compound & symmetry & system & functional & remark & result \\
\hline
amorphous InGaZnO4 & - & Zn atom (neighbours O at 1.85, 1.86 and 2.04 Å; nearest metal Ga at 2.94 Å; 2.52 Å from the defect) at an O vacancy (charge +2; the missing O was bonded to 2 In, 1 Ga and 1 Zn; nearest metals Zn at 2.5 Å, In at 2.5 Å, Ga at 2.7 Å, In at 2.8 Å and Zn at 3.1 Å) & r2SCAN & such values missed their lab check; a learned potential made the glass & ⁶⁷Zn quadrupolar coupling constant C_Q 48.8 MHz; EFG asymmetry parameter η 0.81 \\
quartz (SiO2) & P3_221 & substitutional C on the Si site neighboring Na in an interstitial position, C1 geometry, q = 0 & RPBE at r²SCAN's lattice & - & smallest bond length r(C–O) at the defect centre 1.333 Å \\